[rMS-RPBEl] cubic Mo3Ru [Pm-3n, No. 223], point defect Cu_Ru, sublattice concentration 1/8 (remark: doubtful: it includes the strain energy of another functional's geometry): energy of substitution = 0.47 eV
[vdW-DF3-opt2] caesium silver bismuth chloride double perovskite [Fm-3m, No. 225], point defect K_Ag, sublattice concentration 1/4 (remark: doubtful): energy of substitution = -2.89 eV
[HSE06] tetragonal TaW [P4/nmm, No. 129], point defect Pb_Ta, sublattice concentration 1/16: energy of substitution = 2.20 eV
[r²SCAN+SOC] monoclinic Mg2Ir2Si [C2/m, No. 12], point defect Ag_Ir, sublattice concentration 1/12 (remark: doubtful: it includes the strain energy of another functional's geometry): energy of substitution = 1.96 eV
[SevenNet-0 (machine-learned potential)] rhombohedral Sc4PtAu2Zn [R-3m, No. 166], point defect Ni_Pt, sublattice concentration 1/4: energy of substitution = 1.68 eV
[SCAN+rVV10] tetragonal BeAg2SiTe4 [I-4, No. 82], point defect Au_Ag (site 1 of 2), sublattice concentration 1/16 (remark: doubtful: it includes the strain energy of another functional's geometry): energy of substitution = 0.13 eV
[PET-OMat-S (machine-learned potential)] monoclinic PdGeSe3 [C2/m, No. 12], point defect Sb_Se (site 1 of 3), sublattice concentration 1/18 (remark: doubtful: it includes the strain energy of another functional's geometry): energy of substitution = 1.19 eV
[r2SCAN] Ti4In2C [I41/amd], Zr substituting for Ti (13-fold site), 1 in 16: energy of substitution = -0.15 eV
[r²SCAN+D3(BJ)] triclinic ZnN6 [P1, No. 1], point defect C_N (site 5 of 8), sublattice concentration 1/24: energy of substitution = 2.09 eV
[MACE-MPA-0+D3(BJ) (machine-learned potential)] tetragonal LiVN2 [I-42d, No. 122], point defect Hg_Li, sublattice concentration 1/8: energy of substitution = 3.06 eV
[vdW-DF3-opt1] tetragonal HfSiC2 [P-4m2, No. 115], point defect Sb_Si, sublattice concentration 1/8: energy of substitution = 2.11 eV
[vdW-DF] trigonal Cu2GeSe3 (copper germanium selenide) [P31m, No. 157], point defect Si_Ge, sublattice concentration 1/6 (remark: doubtful: it includes the strain energy of another functional's geometry): energy of substitution = -0.52 eV
[TM] La2CuSbS5 [Ima2], Bi substituting for Sb, 1 in 4 (remark: doubtful: it includes the strain energy of another functional's geometry): energy of substitution = -0.02 eV
[r2SCAN] rhombohedral Ca3Pd2 [R-3, No. 148], point defect Hf_Ca (14-fold site), sublattice concentration 1/18: energy of substitution = 0.30 eV
[optB86b-vdW] Heusler TiCo2Al [Fm-3m, No. 225], point defect Re_Al, sublattice concentration 1/8 (remark: doubtful: it includes the strain energy of another functional's geometry): energy of substitution = 2.53 eV
[r²SCAN+rVV10] tetragonal TaCo4Al3 [I4/mmm, No. 139], point defect Ga_Al (site 2 of 2), sublattice concentration 1/12: energy of substitution = 0.56 eV
[PET-OMAD-S (machine-learned potential)] tetragonal BaPt2Zn4 [P42/mnm, No. 136], point defect Au_Pt, sublattice concentration 1/8: energy of substitution = 0.46 eV
[LDA] monoclinic Y5Ge2O12 [C2/m, No. 12], point defect Se_O (site 3 of 4), sublattice concentration 1/24 (remark: doubtful: it includes the strain energy of another functional's geometry): energy of substitution = 2.95 eV
[PET-OMat-S (machine-learned potential)] cryolite-type sodium hexafluoroscandate, point defect Cd_Sc, sublattice concentration 1/4: energy of substitution = 9.12 eV
[r²SCAN+rVV10] Ti2CSi MAX phase, point defect Ga_Si, sublattice concentration 1/8: energy of substitution = 0.06 eV
[MS0] pyrite-type GeN2, point defect C_Ge, sublattice concentration 1/16 (remark: doubtful: it includes the strain energy of another functional's geometry): energy of substitution = 5.38 eV
[r²SCAN+SOC] tetragonal LaAu3In4 [P4/mmm, No. 123], point defect Pt_Au (5-fold site), sublattice concentration 1/12 (remark: doubtful: it includes the strain energy of another functional's geometry): energy of substitution = -0.43 eV
[PET-OMat-S (machine-learned potential)] trigonal Ni2CuIn2 [P-3m1, No. 164], point defect Mn_Cu, sublattice concentration 1/6: energy of substitution = -0.11 eV
[mBEEF] monoclinic Cd5STe4 [Cm, No. 8], point defect Se_Te (site 4 of 4), sublattice concentration 1/12 (remark: doubtful: it includes the strain energy of another functional's geometry): energy of substitution = -0.24 eV